First-principles data

Compound & System & Theory & Remark & Result \\
\hline
InGaZnO4 (amorphous, quench rate = 3 K/ps) & O atom (bonded to 2 In and 1 Ga; to 1 In and 1 Ga without the defect; 3.52 Å from the defect) at an O vacancy (charge +2; the missing O was bonded to 2 In, 1 Ga and 1 Zn; nearest metals In at 2.3 Å, Zn at 2.4 Å, In at 2.4 Å, Ga at 2.7 Å and Zn at 3.2 Å) & r2SCAN & such values missed their lab check; a learned potential made the glass & ¹⁷O QCC (C_Q) 5.76 MHz; electric field gradient asymmetry parameter 0.56 \\
amorphous mixed oxide of indium, gallium and zinc in the atomic proportions 2:1:2 & O atom (bonded to 1 In, 1 Ga and 2 Zn; 2.69 Å from the defect) at interstitial H (charge +1; as a hydroxyl; nearest metals Zn at 2.4 Å, In at 2.5 Å, Ga at 2.5 Å, Ga at 2.5 Å and Zn at 2.6 Å) & LAK on r2SCAN geometries & such values missed their lab check; a learned potential made the glass & ¹⁷O QCC (C_Q) -1.71 MHz \\
amorphous In-Ga-Zn oxide (In:Ga:Zn = 1:3:2) & O atom (bonded to 3 Ga and 1 Zn; 3.05 Å from the defect) at an O vacancy (charge +2; the missing O was bonded to 2 In, 1 Ga and 1 Zn; nearest metals In at 2.1 Å, Ga at 2.2 Å, Zn at 2.5 Å, Zn at 3.6 Å and In at 3.6 Å) & LAK on r2SCAN geometries & such values missed their lab check; a learned potential made the glass & ¹⁷O QCC (C_Q) -3.67 MHz \\
amorphous mixed oxide of indium, gallium and zinc in the atomic proportions 2:2:1 & O atom (bonded to 4 In at 2.07 to 2.32 Å), defect-free, quenched sample 4 & LAK on r2SCAN geometries & such values missed their lab check; a learned potential made the glass & ¹⁷O QCC (C_Q) 3.02 MHz \\
amorphous In-Ga oxide (In:Ga = 1:1) & O atom (bonded to 2 In and 1 Ga; to 3 In and 1 Ga without the defect; 3.13 Å from the defect) at an O vacancy (charge 0; the missing O was bonded to 1 In and 2 Ga; nearest metals Ga at 1.4 Å, Ga at 1.6 Å, In at 2.6 Å, In at 3.8 Å and In at 3.9 Å) & HSE06 on r2SCAN geometries & such values missed their lab check; a learned potential made the glass & ¹⁷O QCC (C_Q) -2.79 MHz \\
amorphous oxide of In and Zn in the atomic ratio 1:1 & O atom (bonded to 3 In; 3.65 Å from the defect) at an O vacancy (charge +2; the missing O was bonded to 4 In; nearest metals In at 2.1 Å, In at 2.3 Å, In at 2.6 Å, In at 2.7 Å and Zn at 3.0 Å) & LAK on r2SCAN geometries & such values missed their lab check; a learned potential made the glass; includes a lasting rearrangement of the glass & ¹⁷O QCC (C_Q) 5.45 MHz \\
amorphous mixed oxide of indium, gallium and zinc in the atomic proportions 10:1:1 & O atom (bonded to 3 In at 2.05 to 2.21 Å), defect-free, quenched sample 3 & LAK on r2SCAN geometries & such values missed their lab check; a learned potential made the glass & ¹⁷O QCC (C_Q) 5.29 MHz \\
amorphous In-Ga-Zn oxide (In:Ga:Zn = 5:1:3) & O atom (bonded to 3 In and 1 Zn at 1.99 to 2.27 Å), defect-free, quenched sample 1 & HSE06 on r2SCAN geometries & such values missed their lab check; a learned potential made the glass & ¹⁷O QCC (C_Q) -2.49 MHz \\
amorphous mixed oxide of indium, gallium and zinc in the atomic proportions 2:1:1 & O atom (bonded to 2 In and 1 Zn at 1.88 to 2.07 Å), defect-free, quenched sample 5 & LAK on r2SCAN geometries & such values missed their lab check; a learned potential made the glass & ¹⁷O QCC (C_Q) 4.18 MHz \\
amorphous oxide of In and Ga in the atomic ratio 3:1 & O atom (bonded to 2 In and 1 Ga at 1.93 to 2.10 Å), defect-free, quenched sample 2 & r2SCAN with semicore states & such values missed their lab check; a learned potential made the glass & ¹⁷O QCC (C_Q) 2.80 MHz \\
amorphous In-Zn oxide (In:Zn = 5:1) & O atom (bonded to 3 In at 2.07 to 2.15 Å), defect-free, quenched sample 2 & r2SCAN with semicore states & such values missed their lab check; a learned potential made the glass & ¹⁷O QCC (C_Q) 1.96 MHz \\
amorphous In2O3 & O atom (bonded to 4 In; 2.82 Å from the defect) at an O vacancy holding two H (charge 0; as two H on metals; the missing O was bonded to 4 In; nearest metals In at 2.0 Å, In at 2.2 Å, In at 2.3 Å, In at 2.6 Å and In at 3.7 Å) & LAK on r2SCAN geometries & such values missed their lab check; a learned potential made the glass & ¹⁷O QCC (C_Q) 1.87 MHz \\